DFT results

[PBEsol] ZnZr₃N₄ [I4/mmm, no. 139]: intrinsic resistivity at 300 K = 25.9 μΩ cm
[r2SCAN] SrRhZn [Imma, no. 74]: intrinsic resistivity at 300 K = 39.2 μΩ cm
[PBEsol] Sr₂P [I4₁/amd, no. 141] (remark: doubtful): intrinsic resistivity at 300 K = 205.7 μΩ cm
[PBEsol] MgYPdAg [R3m, no. 160], on the lattice of MgLaPdAg: intrinsic resistivity at 300 K = 17.6 μΩ cm
[PBEsol] TaSiP [P4/nmm]: intrinsic resistivity at 300 K = 38.8 μΩ cm
[r2SCAN] ZrHfRu [I4mm, no. 107]: intrinsic resistivity at 300 K = 27.4 μΩ cm
[PBEsol] Hf2CN [Pmma], on the lattice of Nb2CN: intrinsic resistivity at 300 K = 18.7 μΩ cm
[PBEsol] SrAu₂Zn₂ [I4/mmm, no. 139]: intrinsic resistivity at 300 K = 13.9 μΩ cm
[r2SCAN] Hf2InC [R-3m]: intrinsic resistivity at 300 K = 12.4 μΩ cm [lab value: Hf2InC (P63/mmc): resistivity = 19 μΩ cm (300 K)]
[PBEsol] HfZrZnAg [P4mm]: intrinsic resistivity at 300 K = 26.9 μΩ cm
[r2SCAN] Ca₂PtAu₃ [R-3m, no. 166]: intrinsic resistivity at 300 K = 23.8 μΩ cm
[r2SCAN] VW [Amm2, no. 38], on the lattice of TiW: intrinsic resistivity at 300 K = 21.3 μΩ cm